DFT results

DFT (r2SCAN) gives germanium (Ge) in #122 a net magnetization of 0.0 μB per atom.
DFT (r2SCAN) predicts that Y9Sb7O24 in #146 has a net magnetization of 0.0 μB per atom.
r2SCAN+rVV10 gives Co6SiP2 in #139 a net magnetization of 0.0 μB per atom.
r2SCAN+U+rVV10 gives NiSc2SbO6 in #148 a net magnetization of 0.0 μB per atom.
r2SCAN+U predicts that Cu3Ni2Re2O12 in #201 (remark: the magnetic order is undecided) has a net magnetization of 0.4 μB per atom.
DFT (r2SCAN) gives ScRhZnAl in #216 a net magnetization of 0.0 μB per atom.
r2SCAN+rVV10 predicts that Ag2BeSnSe4 in #82 has a net magnetization of 0.0 μB per atom.
DFT (r2SCAN) predicts that Cr6Ru in #69 has a net magnetization of 0.0 μB per atom.
r2SCAN+rVV10 predicts that PAt3O4 in #66 has a net magnetization of 0.0 μB per atom.
r2SCAN+rVV10 gives SrAu2O4 in #88 a net magnetization of 0.0 μB per atom.
DFT (r2SCAN) gives molybdenum tetraboride (MoB4) in #194 a net magnetization of 0.0 μB per atom.
optB86b-vdW gives BiAlO3 in Pnma a net magnetization of 0.0 μB per atom.
DFT (r2SCAN) predicts that BaSr5As3 in #2 (remark: the magnetic order is undecided) has a net magnetization of 0.1 μB per atom.
DFT (r2SCAN) predicts that CaNiPd6 in #225 has a net magnetization of 0.0 μB per atom.
DFT (r2SCAN) gives Er2FeNiC2 in #131 (remark: 4f moments left out) a net magnetization of 0.0 μB per atom.
DFT (r2SCAN) predicts that CaNi2P4 in Fddd has a net magnetization of 0.0 μB per atom.